Computed values

Task: estimate the transition-state theory on ωB97M-V//r2SCAN+rVV10 result for (cyclopentadienyl)tris(dimethylamido)hafnium adsorbed on a full inhibitor layer of methanesulfonic acid (bound by MeSO3H + OH* → CH3SO3* + H2O; 3.4 per nm²), less one molecule per cell, on amorphous SiO2 with 4.1 OH per nm² (1.45 nm² cell) (remark: not checked against measurements; one patch of a glass that a learned potential made; the slab has a lower form; with estimated vibrations).
Answer: E<sub>a</sub>(molecular desorption, 250 °C) in the Arrhenius rate law 0.70 eV, log10 of the molecular desorption rate constant in s⁻¹ at 150 °C 10.8 and log10 of the molecular desorption rate constant in s⁻¹ at 250 °C 12.4